interface between Os(0001) and WO3(001); r2SCAN+rVV10; interlayer distance at the interface: 1.99 angstrom